DFT results

bismuth vanadate (P6_222) was studied in DFT-r2SCAN, where its formation energy equals -2.0 eV/atom.
Cs2ErInBr6 (C2/c) was studied in r²SCAN+rVV10, where its formation energy equals -1.9 eV/atom.
Within DFT-r2SCAN, Sr2P (R-3m) is found to have a formation energy of -1.0 eV/atom.
Within DFT-r2SCAN, ScGe3N5 (P21/m) is found to have a formation energy of -0.6 eV/atom.
Mg5Nb2O10 (P-1) (spin-restricted) was studied in DFT-r2SCAN, where its formation energy equals -2.9 eV/atom.
Within r²SCAN+rVV10, LaNi2Au3Sb4 (R-3m) is found to have a formation energy of -0.3 eV/atom.
Within DFT-r2SCAN, Cs3K2Al3TiF18 (Cm) is found to have a formation energy of -3.6 eV/atom.
Nb4Ge3 (Pnma) was studied in DFT-r2SCAN, where its formation energy equals -0.5 eV/atom.
ThB (Pnma) (spin-restricted) was studied in DFT-r2SCAN, where its formation energy equals -0.3 eV/atom.
ZnSbCl7 (P-1) was studied in r²SCAN+rVV10, where its formation energy equals -1.1 eV/atom.
Ag5S3 (C2) was studied in r²SCAN+rVV10, where its formation energy equals -0.1 eV/atom.
Within r²SCAN+rVV10, AgBi3 (P-3m1) is found to have a formation energy of 0.0 eV/atom.
Within r²SCAN+rVV10, Fe4VSe5 (P2_1/m) is found to have a formation energy of -0.5 eV/atom.
ZrTiMn3Si (P63mc) was studied in DFT-r2SCAN, where its formation energy equals -0.4 eV/atom.
Within r²SCAN+U, NiMoO3 (Pm) is found to have a formation energy of -1.7 eV/atom.
Within DFT-r2SCAN, Ag2SiO5 (P2) is found to have a formation energy of -1.1 eV/atom.